Pb2PdCl6 (space group P21/c), Br substituting for Cl (site 3 of 3), 8.33% Br | PBEsol (remark: doubtful: it relaxed to a cell whose proportions differ from the given one's by over 8%) | calculated largest gap near E_F: 1.477 eV | calculated energy separation between the highest filled and lowest empty states: 1.477 eV
L12 GaFe3, Cd_{Ga} defect, substitution level 1/8 | PBEsol+DMFT | largest long-lived d-shell local moment in the paramagnetic state: 1.847 μ_B | maximum equal-time d-shell moment: 2.358 μ_B
ZnSnTe2, Va_{Te}[0] defect (next to 3 Sn) in a sheet, simulation box of 36 atoms | r2SCAN | height difference Δz between the highest and lowest atoms: 5.489 Å | average displacement of first-nearest-neighbor atoms away from the defect site: -0.267 Å | greatest distance moved by any host atom: 0.337 Å
ScZr5Zn4 (space group P4/mmm), (110) surface, 9.2 Å film | HISS | D(E) averaged from about 0.2 eV below to about 0.2 eV above E_F: 0.664 states/eV per atom